Calculated properties

According to PET-MAD-S 1.6 (machine-learned potential), BiGa₄AlN₆ [P3m1, No. 156] has a lowest optical phonon frequency at Γ (imaginary shown as negative) of 37.72 1/cm.
According to PBE, KBiTe₂ [R3̄m, No. 166] ((0001) plane strained biaxially by +0.8%) has a lowest optical phonon frequency at Γ (imaginary shown as negative) of 59.33 1/cm.
At the PBE level, PbTiO3 [R3m] shows a lowest optical phonon frequency at Γ (imaginary shown as negative) of 60.65 1/cm, a mean high-frequency relative permittivity of 7.185, a polarization-averaged long-wavelength refractive index of 2.680 and a linear birefringence (e-ray index minus o-ray index) of -0.206. Experimentally, PbTiO3 (P4mm) has an electronic permittivity of 7 (300 K). Experimentally, PbTiO3 (tetragonal, P4mm) has a refractive index of 2.75 (at 589 nm).
According to PET-OMat-S (machine-learned potential), ZrTi₃NbN₅ [I4mm, No. 107] has a lowest optical phonon frequency at Γ (imaginary shown as negative) of 107.2 1/cm.
At the PBEsol level, TaC [P63/mmc] shows a lowest optical phonon frequency at Γ (imaginary shown as negative) of 177.2 1/cm.
According to PBE, CrN [P6̄m2, No. 187] has a lowest optical phonon frequency at Γ (imaginary shown as negative) of 558.9 1/cm.
According to PBE, BAlN₂ [P3m1, No. 156] has a lowest optical phonon frequency at Γ (imaginary shown as negative) of 160.6 1/cm, a mean high-frequency relative permittivity of 4.833, a polarization-averaged long-wavelength refractive index of 2.198 and a linear birefringence (e-ray index minus o-ray index) of 0.004.
At the r²SCAN level, ω-Ti ((101̄0) plane strained biaxially by +1%) shows a lowest optical phonon frequency at Γ (imaginary shown as negative) of 147.8 1/cm.
At the PBEsol level, LiRuP [P6̄2m, No. 189] shows a lowest optical phonon frequency at Γ (imaginary shown as negative) of 168.7 1/cm.
According to Stillinger-Weber (force field), Cd2Zn6S5Se3 [P3m1] has a lowest optical phonon frequency at Γ (imaginary shown as negative) of 30.13 1/cm.
At the r²SCAN level, ordered LiCl₀.₅Br₀.₅ [P3m1, No. 156] ((0001) plane strained biaxially by -1%) shows a lowest optical phonon frequency at Γ (imaginary shown as negative) of 58.07 1/cm and a mean high-frequency relative permittivity of 2.546.
According to revPBE, wurtzite AlN [P63mc] has a lowest optical phonon frequency at Γ (imaginary shown as negative) of 236.2 1/cm.
According to LDA, PbHgS₂ [R3̄m, No. 166] (at 6 GPa) has a lowest optical phonon frequency at Γ (imaginary shown as negative) of 71.45 1/cm.
According to PET-OMat-S (machine-learned potential), NbWTi₂O₈ [Pm, No. 6] has a lowest optical phonon frequency at Γ (imaginary shown as negative) of -198.4 1/cm.
At the LDA level, ferroselite (FeSe₂) (+3% strain along the [001] axis, no transverse cell relaxation) (remark: doubtful) shows a lowest optical phonon frequency at Γ (imaginary shown as negative) of 154.2 1/cm.
At the GFN1-xTB (tight binding) level, anatase TiO₂ [I4₁/amd, No. 141] ((001) plane strained biaxially by +1%) shows a lowest optical phonon frequency at Γ (imaginary shown as negative) of -33.71 1/cm.
According to PET-MAD-S 1.6 (machine-learned potential), SnSi₅C₆ [P3m1, No. 156] has a lowest optical phonon frequency at Γ (imaginary shown as negative) of 92.41 1/cm.
According to SevenNet-0 (machine-learned potential), In₄Al₄NP₇ [Cm, No. 8] has a lowest optical phonon frequency at Γ (imaginary shown as negative) of 47.11 1/cm.
According to LDA, TiNiSi [F-43m] has a lowest optical phonon frequency at Γ (imaginary shown as negative) of 312.3 1/cm.
At the GFN1-xTB (tight binding) level, wurtzite AlAs [P6₃mc, No. 186] ((101̄0) plane strained biaxially by -3%) shows a lowest optical phonon frequency at Γ (imaginary shown as negative) of 16.49 1/cm.
At the PET-OMAD-S+D3(BJ) (machine-learned potential) level, Cu₂O [Pn3̄m, No. 224] ((001) plane strained biaxially by +3%) shows a lowest optical phonon frequency at Γ (imaginary shown as negative) of 59.15 1/cm.
At the PET-OMat-S (machine-learned potential) level, ordered Sc₀.₄In₀.₄Al₀.₂N [R3m, No. 160] shows a lowest optical phonon frequency at Γ (imaginary shown as negative) of 87.84 1/cm.
According to PET-MAD-S 1.6 (machine-learned potential), VSi2 [Fddd] has a lowest optical phonon frequency at Γ (imaginary shown as negative) of 197.4 1/cm.
At the EAM (force field) level, FePtNi2 [Pmma] shows a lowest optical phonon frequency at Γ (imaginary shown as negative) of 80.12 1/cm.